| Formula | Space group | Functional | Remark | Result | observed |
|---|---|---|---|---|---|
| wittichenite (Cu₃BiS₃) | - | r2SCAN+D4 | - | maximum phonon frequency at Γ with the non-analytical term correction 356 cm-1 | - |
| inverse spinel Fe₂MgO₄ | Imma | DFT (LDA) | the same as without the splitting, since it is a metal in LDA | maximum phonon frequency at Γ with the non-analytical term correction 646 cm-1 | - |
| chalcopyrite GaAgS₂ | - | B3LYP | - | maximum phonon frequency at Γ with the non-analytical term correction 374 cm-1 | - |
| rock salt YbTe | - | rev-vdW-DF2 | the same as without the splitting, since it is a metal in rev-vdW-DF2 | maximum phonon frequency at Γ with the non-analytical term correction 120 cm-1 | zone-centre LO phonon = 145 cm⁻¹ (IR) |
| xenotime YPO₄ | - | r2SCAN+rVV10 | - | maximum phonon frequency at Γ with the non-analytical term correction 1189 cm-1 | - |
| Al₂MgO₄ spinel | - | DFT (LDA) | - | maximum phonon frequency at Γ with the non-analytical term correction 848 cm-1 | - |
| Sn4As3 | R-3m | HSE06+D3 | the same as without the splitting, since it is a metal in HSE06+D3 | maximum phonon frequency at Γ with the non-analytical term correction 181 cm-1 | - |
| diamond cubic Si | Fd-3m | SCAN | the same as without the splitting, since it has no polar mode | maximum phonon frequency at Γ with the non-analytical term correction 523 cm-1 | zone-centre LO phonon = 521 cm⁻¹ (diamond, 298 K, Raman scattering) |
| calcite-type FeBO₃ | - | PBE0 | - | maximum phonon frequency at Γ with the non-analytical term correction 1396 cm-1 | - |
| TiN (titanium nitride) | - | r2SCAN+rVV10 | the same as without the splitting, since it is a metal in r²SCAN+rVV10 | maximum phonon frequency at Γ with the non-analytical term correction 531 cm-1 | - |
| NaCl-type InTe | - | r2SCAN+rVV10, harmonic | the same as without the splitting, since it is a metal in r²SCAN+rVV10 | maximum phonon frequency at Γ with the non-analytical term correction 87.4 cm-1 | - |
| epsilon-FeSi | P2₁3 | DFT-r2SCAN | the same as without the splitting, since it is a metal in r²SCAN | maximum phonon frequency at Γ with the non-analytical term correction 457 cm-1 | - |
| KF (potassium fluoride) | Fm3̄m | r2SCANh | - | maximum phonon frequency at Γ with the non-analytical term correction 327 cm-1; νLO(Γ) 327 cm-1 | zone-centre LO phonon = 326 cm⁻¹ (cubic) |
| Ti2AlC MAX phase | P63/mmc | rev-vdW-DF2 | the same as without the splitting, since it is a metal in rev-vdW-DF2 | maximum phonon frequency at Γ with the non-analytical term correction 649 cm-1 | - |
| LaVO₄ (lanthanum vanadium oxide) | P2₁/c | PBE+D3 | - | maximum phonon frequency at Γ with the non-analytical term correction 917 cm-1 | - |
| LiH (lithium hydride) | Fm3̄m | r2SCAN0 | - | maximum phonon frequency at Γ with the non-analytical term correction 1156 cm-1; νLO(Γ) 1156 cm-1 | zone-centre LO phonon = 1120 cm⁻¹ (natural Li, infrared reflectivity) |
| alpha-W₂LuKO₈ | - | r2SCAN+rVV10 | - | maximum phonon frequency at Γ with the non-analytical term correction 948 cm-1 | - |
| orthorhombic PdSe2 | Pbca | r2SCAN+D4 | - | maximum phonon frequency at Γ with the non-analytical term correction 268 cm-1 | - |
| cubic BaF₂ | - | revPBE | - | maximum phonon frequency at Γ with the non-analytical term correction 311 cm-1; νLO(Γ) 311 cm-1 | zone-centre LO phonon = 326 cm⁻¹ (infrared absorption) |
| ZnWO4 | P2/c | r2SCANh | - | maximum phonon frequency at Γ with the non-analytical term correction 922 cm-1 | - |
| rock salt EuTe | - | BLYP | the same as without the splitting, since it is a metal in BLYP | maximum phonon frequency at Γ with the non-analytical term correction 92.2 cm-1 | EuTe (phase not stated): zone-centre LO phonon = 145 cm⁻¹ (1.8 K, resonant Raman scattering) |
| K3SbS4 | Cmc21 | BLYP | - | maximum phonon frequency at Γ with the non-analytical term correction 352 cm-1 | - |
| NaCl-type SrO | - | revPBE+D3 | - | maximum phonon frequency at Γ with the non-analytical term correction 461 cm-1; νLO(Γ) 461 cm-1 | zone-centre LO phonon = 487 cm⁻¹ (cubic) |
| rock salt NbC | Fm3̄m | BEEF-vdW | the same as without the splitting, since it is a metal in BEEF-vdW | maximum phonon frequency at Γ with the non-analytical term correction 514 cm-1 | - |
| PbFCl-type BiOBr | - | r2SCAN+rVV10 | - | maximum phonon frequency at Γ with the non-analytical term correction 526 cm-1 | - |
| Cu2CoSnS4 | I-42m | DFT (LDA) | the same as without the splitting, since it is a metal in LDA | maximum phonon frequency at Γ with the non-analytical term correction 361 cm-1 | - |
| BaMnO3 | P63mc | PBE+D3 | - | maximum phonon frequency at Γ with the non-analytical term correction 663 cm-1 | - |
| rock-salt LiCl | Fm-3m | B3LYP | - | maximum phonon frequency at Γ with the non-analytical term correction 380 cm-1; νLO(Γ) 380 cm-1 | zone-centre LO phonon = 398 cm⁻¹ (NaCl type, infrared reflectivity oscillator fit) |
| TlCl | Pm-3m | DFT-HSE06 | - | maximum phonon frequency at Γ with the non-analytical term correction 155 cm-1; νLO(Γ) 155 cm-1 | zone-centre LO phonon = 159 cm⁻¹ |
| rock salt RbBr | - | DFT (LDA) | - | maximum phonon frequency at Γ with the non-analytical term correction 132 cm-1; νLO(Γ) 132 cm-1 | zone-centre LO phonon = 130 cm⁻¹ (NaCl structure, 80 K, inelastic neutron scattering) |
| V2AlC MAX phase | P63/mmc | rVV10 | the same as without the splitting, since it is a metal in rVV10 | maximum phonon frequency at Γ with the non-analytical term correction 679 cm-1 | - |
| rock salt RbI | Fm3̄m | r2SCAN0 | - | maximum phonon frequency at Γ with the non-analytical term correction 102 cm-1; νLO(Γ) 102 cm-1 | zone-centre LO phonon = 106 cm⁻¹ (at 77 or 295 K) |